First-principles data

When Mn1 O3 Pb1 (P4mm) is calculated with r2SCAN+U, the net spin moment is 0.60 μB per atom. When Al3 Ni2 Rh1 (P-3m1) is calculated with r2SCAN, the net spin moment is 0.00 μB per atom. We ran r2SCAN on Ag1 Ca2 Se4 Y1 (Cmmm) and found that its net spin moment is 0.00 μB per atom. We ran r2SCAN+rVV10 on Ba1 Cu6 Si2 (P4/mmm) and found that its net spin moment is 0.00 μB per atom. We ran r2SCAN+U on LiAgCrF6 (C2/c) and found that its net spin moment is 0.44 μB per atom. When Al1 N2 Sc1 (R-3m) is calculated with r2SCAN+rVV10, the net spin moment is 0.00 μB per atom. We ran r2SCAN+rVV10 on Ag1 Na1 S1 (Cmcm) and found that its net spin moment is 0.00 μB per atom. When C1 Co2 Fe4 Ni2 (I4/mmm) is calculated with r2SCAN, the net spin moment is 1.76 μB per atom. When K1 Li1 N6 (C2/c) is calculated with r2SCAN, the net spin moment is 0.00 μB per atom. We ran r2SCAN+rVV10 on PbSnF8 (I-4m2) and found that its net spin moment is 0.00 μB per atom. We ran r2SCAN on Ga1 Ir1 Ni1 Zn1 (F-43m) and found that its net spin moment is 0.03 μB per atom. When Mg1 Mn1 S2 (C2/c) is calculated with r2SCAN, the net spin moment is 0.00 μB per atom. When MnSO4 (Cmcm) is calculated with r2SCAN+U, the net spin moment is 0.00 μB per atom. When Li15Y3Cu2 (P4/mmm) is calculated with r2SCAN, the net spin moment is 0.00 μB per atom. We ran r2SCAN on rutile CoO2 and found that its net spin moment is 0.33 μB per atom. We ran r2SCAN+rVV10 on Ta5NbS4 (Aem2) and found that its net spin moment is 0.00 μB per atom.